Calculated properties

With DFT-r2SCAN, we obtain for interfacial F in the Rh(111)/bcc-Ta(110) coincidence-lattice supercell (energetically preferred site, coverage of one solute per 0.75 nm², surface cells matched 6:5, misorientation 19.5°, Ta in-plane strains -0.4% and -2.4%) (remark: an idealized interface, with no sites tried inside the Ta) a r$_{min}$(F–Ta) measured from the solute of 2.06 Å, a Bader charge of solute F of -0.87 e and a Voronoi cell volume of the F solute of 12.0 Å³.

Calculations on interfacial F in the Rh(111)/Ta-TaN(0001) coincidence interface (Ta-terminated TaN, WC structure type) (most stable solute position, Γ = 1/1.00 atoms/nm², 16:13 interface supercell, twisted by 13.9°, TaN lattice strained 1.5% and 1.5%) with DFT-r2SCAN (remark: an idealized interface, with no sites tried inside the TaN) yield a r$_{min}$(F–Ta) measured from the solute of 2.03 Å, a r$_{min}$(F–N) measured from the solute of 2.47 Å, a r$_{min}$(F–Rh) measured from the solute of 2.75 Å, a Bader charge of solute F of -0.80 e and a Voronoi cell volume of the F solute of 11.2 Å³.